First-principles data

Compound & Space group & Case & Method & Result \\
\hline
Al$_{3}$Sr$_{3}$Ge$_{2}$SbO$_{14}$ & P321 & point defect $\mathrm{Ag_{Sr}}$, substitution level 1/6 & PET-OMat-S (machine-learned potential) & ΔE$_{sub}$ 7.36 eV \\
Y8SbTe4Se3 & R-3m & P substituting for Te (site 1 of 2), 1 in 8 & r²SCAN & D(E) averaged from about 0.4 eV below to about 0.4 eV above E$_{F}$ 0.423 states/eV per atom \\